When HgZn2Ge3I12 (space group Pm) is calculated with r2SCAN, the net moment is 0.00 μB per atom. When HfNiO3 (space group R3c, rhombohedral) (ion: O, by: vacancy, directions: 3) is calculated with HSE06 (on a learned potential's structures, which DFT didn't relax again where its forces were small, with any size correction from that potential's own relaxations, and in HSE06's lattice) (remark: here with no correction for the supercell's size), the migration barrier for O by vacancies in all three directions, by HSE06 is 0.96 eV.